Simulation summary

Compound; Symmetry; Theory; Mean Bader charge (La) [e]; Mean Bader charge (Ni) [e]; Mean Bader charge (Si) [e]
La2NiSi; Amm2; r²SCAN; 1.15; -1.11; -1.19